clean C54-TiSi2(001), surface Ti atom (bonded to H and 7 Si, and to C and Al of the adsorbate; 0.1 Å above the adsorbate-free surface's top heavy atom) beside intact adsorbed AlMe3, coverage 0.64 per nm² by r²SCAN+rVV10 (remark: the thin slab distorts; the surface is metastable, as it has a lower form; a bond of the surface opens) => d(Ti–H) 2.10 Å, shortest Ti-Si bond distance 2.57 Å, Ti-Si bond length (max) 2.78 Å, Ti–C(ads) bond length 2.38 Å, Ti–Al(ads) bond length 2.93 Å
clean TiN(100), surface Ti atom (bonded to H and 5 N; 0.1 Å above the adsorbate-free surface's top heavy atom) beside reacted HBr (split into Br (on Ti) and H (on Ti)), coverage 0.86 per nm² by r²SCAN+rVV10 (remark: other products may be lower) => d(Ti–H) 1.75 Å, shortest Ti-N bond distance 2.12 Å, Ti-N bond length (max) 2.23 Å